Calculated properties

compound & system & functional & remark & distance from Y to N (the 3 nearest N) [Å] & stretching force constant between Y and N (the 3 nearest N) [eV/Å²] & distance from Y to N (the 4th nearest N) [Å] & stretching force constant between Y and N (the 4th nearest N) [eV/Å²] \\
\hline
wurtzite GaN & Y atom occupying a Ga lattice site, neutral & PBEsol & from a small supercell, whose images affect the defect strongly & 2.16 & 11.2 & 2.19 & 9.6 \\